First-principles data

Within r2SCAN+U, monoclinic SrCo(PO4)2 in C2/m, No. 12 is found to have an elastic tensor component C46 of -11.1 GPa.